Relaxed structures from a DFT study of these cases:
- HfCl4 adsorbed on a full inhibitor layer of octylphosphonic acid (bound by OctPO3H2 + OH* → PC8H17O3* + H* + H2O; 5.0 per nm²) on amorphous HfO2 with 6.7 OH per nm²
- the reaction [C8H17O3P]* + HfCl4 → Cl* + [C8H17O3P]HfCl3* at a full inhibitor layer of octylphosphonic acid (bound by OctPO3H2 + OH* → PC8H17O3* + H* + H2O; 5.0 per nm²) on amorphous HfO2 with 6.7 OH per nm²
- the reaction HfCl4 → HfCl3* + Cl* at a full inhibitor layer of octylphosphonic acid (bound by OctPO3H2 + OH* → PC8H17O3* + H* + H2O; 5.0 per nm²) on amorphous HfO2 with 6.7 OH per nm²
- the reaction O-H* + HfCl4 → O-HfCl3* + HCl at a full inhibitor layer of octylphosphonic acid (bound by OctPO3H2 + OH* → PC8H17O3* + H* + H2O; 5.0 per nm²) on amorphous HfO2 with 6.7 OH per nm²
- HfCl4 adsorbed on a full inhibitor layer of octylphosphonic acid (bound by OctPO3H2 + OH* → PC8H17O3* + H* + H2O; 5.0 per nm²), less one molecule per cell, on amorphous HfO2 with 6.7 OH per nm²
- the reaction O-H* + HfCl4 → O-HfCl3* + HCl at a full inhibitor layer of octylphosphonic acid (bound by OctPO3H2 + OH* → PC8H17O3* + H* + H2O; 5.0 per nm²), less one molecule per cell, on amorphous HfO2 with 6.7 OH per nm²
- the reaction [C8H17O3P]H* + HfCl4 → [C8H17O3P]HfCl3* + HCl at a full inhibitor layer of octylphosphonic acid (bound by OctPO3H2 + OH* → PC8H17O3* + H* + H2O; 5.0 per nm²), less one molecule per cell, on amorphous HfO2 with 6.7 OH per nm²

They can include metastable forms and reference structures, such as a clean host or a free molecule. Learned potentials proposed many of the starting structures, and made any amorphous part.

A slab (C40Cl3H98Hf29O73P5), relaxed in r2SCAN+rVV10 with the first 49 atoms held:
248
Lattice="11.0452 0 0 -0.3012 10.8186 0 0 0 37.5" pbc="T T F"
H 3.936 6.808 6
O 4.147 7.473 6.655
H 0.503 1.544 7.021
H 2.618 3.776 7.005
O 1.034 0.885 7.479
O 1.971 3.436 7.627
H 6.892 8.544 7.691
O 1.544 9.102 7.87
O 9.528 8.735 8.066
Hf 3.057 7.979 8.209
H 4.377 10.627 8.22
O 2.018 6.307 8.3
O 4.565 9.685 8.312
O 6.901 8.257 8.61
Hf -0.088 9.996 8.559
O 10.165 4.413 8.75
Hf 2.333 1.742 8.914
O 4.261 1.958 8.916
Hf 1.026 4.792 8.981
H 6.879 6.044 8.958
O 9.872 0.572 9.287
O 6.962 5.309 9.578
O 7.571 2.533 9.751
Hf 8.725 8.243 9.782
O 1.72 0.124 9.932
Hf 5.617 9.168 10.042
O 1.548 3.061 10.13
Hf 8.717 4.309 10.109
O 3.958 7.954 10.117
Hf 5.618 2.347 10.356
O 9.403 6.454 10.39
O 10.53 9.066 10.431
O 5.564 0.263 10.567
Hf 8.797 1.012 10.78
O 7.66 9.826 10.836
O 0.983 5.385 10.872
O 5.046 4.194 10.951
O 6.887 7.56 10.973
O 9.74 2.813 11.216
Hf 6.206 5.764 11.69
O 1.466 8.172 11.661
Hf 0.733 10.249 11.7
Hf -0.152 6.857 11.828
Hf 0.517 3.438 11.92
O 7.726 4.499 11.956
O 4.279 2.079 12.061
O 6.846 1.814 12.203
Hf 3.387 7.977 12.179
O 5.192 9.052 12.168
O 9.989 0.209 12.212
O 1.037 1.498 12.443
O 4.221 6.099 12.395
O 10.272 5.034 12.546
O 2.747 10.067 12.513
Hf 5.339 0.371 12.738
Hf 4 3.949 12.756
O 9.394 8.122 12.781
Hf 7.381 8.647 12.758
O 2.083 3.988 13.18
O 6.858 6.781 13.426
O 6.816 10.401 13.474
Hf 7.359 3.101 13.663
O 0.404 9.926 13.705
O 5.614 4.24 13.937
O 0.39 6.865 13.938
Hf 10.673 1.077 13.951
O -0.073 3.166 14.2
O 8.777 1.795 14.256
O 2.962 8.018 14.277
O 4.183 0.24 14.414
Hf 10.171 5.157 14.516
O 6.261 1.59 14.645
Hf 2.236 9.891 14.584
Hf 10.102 8.567 14.722
O 8.2 4.713 14.777
H 4.72 7.103 15.018
O 7.81 8.648 14.971
O 3.745 2.87 15.181
Hf 1.756 3.457 15.237
O 9.524 10.47 15.196
Hf 7.854 0.2 15.285
O 1.353 1.208 15.349
O 3.077 5.27 15.291
Hf 7.436 6.633 15.394
O 9.46 6.8 15.528
O 5.325 6.647 15.625
Hf 1.816 6.826 15.726
O 0.628 5.067 15.817
O 0.839 8.666 15.851
Hf 4.86 4.588 15.976
Hf 4.739 1.251 16.07
H 0.962 1.026 16.25
H 5.6 9.588 16.517
O 5.879 10.51 16.508
O 3.055 10.359 16.581
O 5.925 2.866 16.659
O 8.448 1.218 17.027
O 6.649 5.226 17.032
O 3.319 7.953 17.021
O 1.734 3.234 17.356
O 10.909 0.773 17.631
H 6.206 2.957 17.586
H 0.899 9.302 17.648
O 7.784 7.21 17.694
P 3.004 9.271 17.693
O 3.935 4.333 17.785
O 1.579 6.403 17.823
O 3.737 1.807 17.86
H 9.316 7.097 17.996
O 10.315 7.191 18.038
P 9.517 0.994 18.116
P 3.042 3.131 18.174
H 0.414 4.203 18.223
P 7.097 5.981 18.313
O 1.583 9.357 18.355
H 8.059 9.801 18.375
P 0.355 6.308 18.692
O -0.092 4.799 18.829
H 5.119 7.147 18.79
H 5.094 9.292 18.842
H 4.548 0.006 18.903
C 4.114 9.745 19.018
O 9.467 2.286 19.058
O 8.062 5.125 19.137
C 8.57 10.438 19.107
H 10.498 9.556 19.22
C 5.717 6.421 19.347
H 5.092 5.529 19.44
Cl 6.238 2.741 19.69
H 8.09 0.008 19.771
C 9.612 9.601 19.847
C 2.762 3.302 19.915
H 9.23 8.577 19.908
H 2.322 4.292 20.048
H 0.838 8.036 20.121
H 3.777 3.367 20.325
Hf 8.488 3.435 20.261
C 0.579 6.993 20.318
H 2.26 1.241 20.371
C 3.637 9.479 20.448
H 0.9 2.345 20.47
H 2.606 9.826 20.564
C 1.969 2.25 20.686
C 6.179 6.915 20.735
H 7.221 7.256 20.71
H 3.625 8.404 20.658
H 10.624 6.996 20.763
H 2.58 6.398 20.893
H 5.592 7.787 21.027
H 5.59 9.987 21.228
H 10.264 0.32 21.34
H 4.74 0.476 21.267
C 1.561 6.372 21.298
C 9.994 10.049 21.255
C 4.537 10.216 21.438
H 6.559 4.927 21.481
H 1.3 5.325 21.466
H -0.011 9.759 21.453
Cl 9.645 4.827 21.844
C 6.026 5.835 21.797
H 4.972 5.527 21.851
Cl 8.185 1.917 22.104
C 2.255 2.451 22.172
H 9.164 8.318 22.204
H 8.066 9.69 22.161
H 3.333 2.305 22.333
C 9.115 9.411 22.325
H 2.061 3.5 22.427
H 1.713 8.173 22.474
C 1.505 7.107 22.633
H 1.64 0.513 22.894
C 4.234 9.896 22.894
H 0.478 7.05 23.018
C 1.491 1.571 23.146
H 0.414 1.758 23.06
H 7.586 6.513 23.095
H 4.372 8.821 23.069
H 3.176 10.101 23.104
C 6.532 6.228 23.172
H 3.499 6.653 23.3
H 5.998 7.12 23.528
H 6.158 10.529 23.626
H 5.224 0.94 23.718
C 2.469 6.553 23.669
C 9.527 9.767 23.745
H 6.828 4.183 23.754
H 2.297 5.477 23.794
H 10.611 9.62 23.848
H 9.648 0.016 23.92
C 5.1 10.686 23.866
C 6.386 5.094 24.178
H 5.32 4.876 24.332
H 3.051 1.738 24.614
C 1.957 1.834 24.574
H 9.023 7.875 24.633
H 7.73 9.055 24.706
H 1.739 2.879 24.832
C 8.818 8.94 24.808
H 2.46 8.327 24.885
C 2.353 7.243 25.021
C 4.848 10.322 25.323
H 8.122 5.538 25.355
H 1.345 7.085 25.425
H 1.288 10.695 25.386
C 7.047 5.387 25.516
H 5.113 9.267 25.487
H 3.773 10.399 25.539
C 1.349 0.921 25.627
H 0.256 0.991 25.597
H 4.394 6.936 25.609
H 6.667 6.333 25.921
C 3.393 6.762 26.024
H 6.989 0.326 26.063
H 5.628 1.424 26.143
H 7.197 3.332 26.11
H 3.307 5.675 26.15
C 9.235 9.303 26.226
C 5.919 0.38 26.3
H 10.323 9.21 26.314
H 9.011 10.361 26.407
C 6.841 4.276 26.537
H 5.766 4.146 26.712
C 1.847 1.241 27.031
H 2.943 1.25 27.024
H 8.828 7.392 27.164
H 3.343 8.527 27.243
H 7.47 8.512 27.198
H 1.54 2.26 27.296
C 8.558 8.444 27.283
C 3.29 7.441 27.382
H 8.629 4.635 27.709
H 2.306 7.236 27.818
H 1.363 10.06 27.848
C 5.391 10.815 27.756
C 7.55 4.542 27.858
H 5.374 7.22 27.929
H 5.697 9.783 27.945
H 4.636 0.076 28.025
H 0.256 0.261 28.133
C 1.347 0.261 28.083
H 7.199 5.472 28.312
C 4.386 6.996 28.341
H 8.833 8.75 28.294
H 6.257 0.639 28.434
H 4.343 5.918 28.515
H 7.382 3.736 28.575
H 1.727 0.507 29.077
H 4.308 7.497 29.308
